{"compound": "amorphous SiO₂ bearing 4.1 OH groups per square nanometer", "system": "surface O atom (bonded to Si; accepting an H bond from N, accepting an H bond from O; 0.4 Å below the adsorbate-free surface's top heavy atom) beside reacted Al(NMe2)3 (turned into C6H20AlN3 (with H2 from the slab, on O)), areal coverage of 0.69 per square nanometer", "method": "r2SCAN+rVV10", "remark": "one small patch, and a learned potential made the glass; the surface is metastable, as it has a lower form; other products may be lower", "O–Si bond length [Å]": 1.58, "H···A hydrogen-bond length (accepted from O) [Å]": 1.62, "H···A hydrogen-bond length (accepted from N) [Å]": 1.60}